Calculated properties

Q: What does LAK on r2SCAN geometries give for an O atom (bonded to 3 Ga; 2.73 Å from the defect) at an O vacancy holding two H (charge +2; as one H on metal and a hydroxyl; the missing O was bonded to 2 Ga and 1 Zn; nearest metals Ga at 1.6 Å, Zn at 2.7 Å, Ga at 2.8 Å, Ga at 2.8 Å and Ga at 3.1 Å) in non-crystalline In–Ga–Zn oxide with [In]:[Ga]:[Zn] = 1:2:1 (remark: such values missed their lab check; a learned potential made the glass)?
A: The NQCC C_Q for ¹⁷O is 5.47 MHz.

Task: estimate the HSE06 on r2SCAN geometries result for an O atom (bonded to 2 Ga and 1 Zn at 1.82 to 2.00 Å) in Ga-Zn-O in the amorphous phase (Ga:Zn at. ratio 5:1) (quenched structure 7, no defects) (remark: such values missed their lab check; a learned potential made the glass).
Answer: NQCC C_Q for ¹⁷O 5.91 MHz

Task: estimate the r2SCAN result for an O atom (bonded to 3 In and 1 Zn at 2.04 to 2.30 Å) in In-Zn-O in the amorphous phase (In:Zn at. ratio 2:1) (quenched structure 4, no defects) (remark: such values missed their lab check; a learned potential made the glass).
Answer: NQCC C_Q for ¹⁷O 3.09 MHz and ηQ 0.62

Task: estimate the HSE06 on r2SCAN geometries result for an O atom (bonded to 3 Ga; 2.77 Å from the defect) at an O vacancy holding one H (charge +1; as H on metal; the missing O was bonded to 3 Ga; nearest metals Ga at 1.7 Å, Ga at 2.1 Å, Ga at 2.2 Å, Ga at 3.4 Å and Ga at 3.6 Å) in amorphous In-Ga oxide (In:Ga = 1:5) (remark: such values missed their lab check; a learned potential made the glass; the structure isn't a minimum in HSE06).
Answer: NQCC C_Q for ¹⁷O 5.34 MHz

Task: estimate the LAK on r2SCAN geometries result for an O atom (bonded to 2 Ga and 1 Zn; 3.10 Å from the defect) (the lower in coupling of 2 such) at interstitial H (charge +1; as a hydroxyl; nearest metals Zn at 2.4 Å, Ga at 2.4 Å, Ga at 2.6 Å, Zn at 2.6 Å and Ga at 2.8 Å) in Ga-Zn-O in the amorphous phase (Ga:Zn at. ratio 2:1) (remark: such values missed their lab check; a learned potential made the glass; includes a lasting rearrangement of the glass).
Answer: NQCC C_Q for ¹⁷O -5.38 MHz

Q: What does r2SCAN give for an O atom (neighbours Ga at 1.80 Å (which has 4 O), In at 2.05 Å (5 O), Zn at 2.08 Å (5 O); 2.51 Å from the defect) at an O vacancy holding two H (charge 0; as two H on metals; the missing O was bonded to 1 Ga and 3 Zn; nearest metals Zn at 1.9 Å, Zn at 2.0 Å, Zn at 2.5 Å, Ga at 3.2 Å and Zn at 3.3 Å) in non-crystalline In–Ga–Zn oxide with [In]:[Ga]:[Zn] = 2:1:3 (remark: such values missed their lab check; a learned potential made the glass)?
A: The NQCC C_Q for ¹⁷O is 4.25 MHz and the ηQ is 0.70.

Task: estimate the HSE06 on r2SCAN geometries result for an O atom (bonded to 4 In; 3.78 Å from the defect) at interstitial H (charge -1; as a hydroxyl; nearest metals In at 2.4 Å, Ga at 2.4 Å, In at 2.6 Å, In at 2.6 Å and In at 3.1 Å) in In-Ga-O in the amorphous phase (In:Ga at. ratio 2:1) (remark: such values missed their lab check; a learned potential made the glass; metals trap two of the electrons, and in HSE06 such forms are almost never as stable as charge +1; includes a lasting rearrangement of the glass).
Answer: NQCC C_Q for ¹⁷O 2.32 MHz

Task: estimate the r2SCAN result for an O atom (bonded to 2 In and 2 Zn; 3.99 Å from the defect) at an O vacancy (charge +2; the missing O was bonded to 1 In, 2 Ga and 1 Zn; nearest metals Zn at 2.2 Å, Ga at 2.3 Å, Ga at 2.3 Å, In at 2.5 Å and Ga at 3.3 Å) in non-crystalline In–Ga–Zn oxide with [In]:[Ga]:[Zn] = 2:3:1 (remark: such values missed their lab check; a learned potential made the glass; includes a lasting rearrangement of the glass).
Answer: NQCC C_Q for ¹⁷O 0.91 MHz and ηQ 0.56

Q: What does HSE06 on r2SCAN geometries give for an O atom (bonded to 2 In and 1 Ga; 2.61 Å from the defect) at an O vacancy (charge 0; the missing O was bonded to 1 In and 2 Ga; nearest metals Ga at 1.5 Å, In at 1.6 Å, Ga at 2.6 Å, Ga at 3.3 Å and In at 3.4 Å) in In-Ga-O in the amorphous phase (In:Ga at. ratio 1:1) (remark: such values missed their lab check; a learned potential made the glass)?
A: The NQCC C_Q for ¹⁷O is 4.76 MHz.

Task: estimate the r2SCAN result for an O atom (bonded to 2 In and 2 Zn; 3.11 Å from the defect) at an O vacancy holding one H (charge -1; as H on metal; the missing O was bonded to 4 Zn; nearest metals Zn at 1.6 Å, Zn at 1.6 Å, Zn at 1.8 Å, Zn at 2.1 Å and Zn at 3.3 Å) in In-Zn-O in the amorphous phase (In:Zn at. ratio 1:2) (remark: such values missed their lab check; a learned potential made the glass; it may ionize in a larger cell; metals trap two of the electrons, and in HSE06 such forms are almost never as stable as charge +1).
Answer: NQCC C_Q for ¹⁷O -2.08 MHz and ηQ 0.38

Q: What does r2SCAN give for an O atom (bonded to 3 Ga; 3.33 Å from the defect) at an O vacancy (charge +2; the missing O was bonded to 2 In, 1 Ga and 1 Zn; nearest metals In at 2.3 Å, In at 2.3 Å, Ga at 2.3 Å, Zn at 2.4 Å and Ga at 3.6 Å) in non-crystalline In–Ga–Zn oxide with [In]:[Ga]:[Zn] = 3:2:1 (remark: such values missed their lab check; a learned potential made the glass; includes a lasting rearrangement of the glass)?
A: The NQCC C_Q for ¹⁷O is 4.94 MHz and the ηQ is 0.34.

Q: What does HSE06 on r2SCAN geometries give for an O atom (neighbours Ga at 1.83 Å (which has 4 O), Ga at 1.85 Å (4 O), In at 2.09 Å (6 O); 3.5 Å from the defect) at an O vacancy (charge +2; the missing O was bonded to 1 In and 2 Ga; nearest metals In at 2.4 Å, Ga at 2.5 Å, Ga at 2.6 Å, Ga at 2.8 Å and Ga at 3.2 Å) in amorphous In-Ga oxide (In:Ga = 1:2) (remark: such values missed their lab check; a learned potential made the glass; includes a lasting rearrangement of the glass)?
A: The NQCC C_Q for ¹⁷O is 5.47 MHz and the ηQ is 0.27.